Simulation summary

At the r²SCAN level, CaSr2BN3 (P4/mmm) shows a calculated energy gap of 1.24 eV.